Simulation summary

Compound	Case	Functional	Remark	Result
non-crystalline SiO2 with 4.1 surface OH groups per square nanometer	reaction O-H* + ZrCp(NMe2)3 → O-Zr(NMe2)3* + CpH (ZrCp(NMe2)3 = (cyclopentadienyl)tris(dimethylamido)zirconium), simulation cell cross-section 1.45 nm²	optB88-vdW//r2SCAN+rVV10	r2SCAN+rVV10 missed its lab check on barriers; a lower path may exist; one patch of a glass that a learned potential made; the saddle may be that of another motion; the slab has a lower form	activation barrier (from the adsorbed state) 1.24 eV; transition-state energy (relative to the separated reactants) -0.27 eV
amorphous In-Ga-Zn oxide (In:Ga:Zn = 4:2:3)	O atom (neighbours Ga at 1.81 Å (which has 4 O), Zn at 2.05 Å (4 O), In at 2.14 Å (6 O)), defect-free, quenched sample 4, 1 eV broadening, energy scale calibrated to ZnO's measured peak	LAK with a full core hole on r2SCAN geometries	such values missed their lab check; a learned potential made the glass	onset of the O K-edge absorption (where the cross-section reaches 0.25 Mb) 531.85 eV; centroid of the O K-edge absorption (over 528 to 548 eV) 538.35 eV; peak energy of the O K-edge absorption (1st of 4 peaks) 534.1 eV; peak energy of the O K-edge absorption (2nd of 4 peaks) 536.6 eV; peak energy of the O K-edge absorption (3rd of 4 peaks) 540.9 eV; peak energy of the O K-edge absorption (4th of 4 peaks) 543.4 eV